## Pt (platinum) (Fm-3m, No. 225), interstitial fluorine diffusion, highest saddle point along the three-dimensional migration path, F with 4 Pt in its first coordination shell
r2SCAN results
remark: run without spin, though r2SCAN would give the crystal moments
lower vibrational energy ħω of F perpendicular to the migration path (host atoms fixed): 31 meV
higher vibrational energy ħω of F perpendicular to the migration path (host atoms fixed): 75 meV

## RuHCl(CO)₃/Ru(0001) adsorption system
rev-vdW-DF2 results
remark: a ligand is bound by another atom than usual; some starts fell apart, so it may be short-lived
largest C-O bond length inside the adsorbate: 1.24 angstrom
ruthenium–oxygen bond length in the adsorbate: 2.29 angstrom
ruthenium–chlorine bond length in the adsorbate: 2.52 angstrom
ruthenium–hydrogen bond length in the adsorbate: 1.71 angstrom

## Cu(hfac)2 adsorbed on Al-terminated θ-CuAl2(001) precovered with 2.7 C2H5 per nm², 1.83 nm² cell, hfac: hexafluoroacetylacetonate
RPBE//rev-vdW-DF2 results
remark: the same calculation in rev-vdW-DF2 missed its lab check on clean surfaces; the surface itself rearranges; it may split as it lands
adsorption energy ΔE_ads (exothermic negative): -1.58 eV

## Mo(110) (clean surface), reaction MoOCl4 → MoCl4* + O* at a full inhibitor layer of butanal (bound by butanal → C4H7O* + ½ H2; 5.9 per nm²), 1.54 nm² slab cell, gas phase at 10 Pa
transition-state theory on rev-vdW-DF2//r2SCAN+rVV10 results
remark: not checked against measurements; a product has no bond to the surface, and might desorb; an unconfirmed saddle; each molecule is taken to wait as the bound ion; its electronic state is in doubt; the adsorbed precursor is ionized, so this holds only at about one per cell; the product can fall back, so it assumes a further step that takes 1 s; with estimated vibrations
log10 of the net rate per site in s⁻¹ at 250 °C, for this reaction in the absence of competing ones: -10.3
log10 of the net rate per site in s⁻¹ at 400 °C, for this reaction in the absence of competing ones: -6.4
log10 of the net rate per site in s⁻¹ at 550 °C, for this reaction in the absence of competing ones: -6.4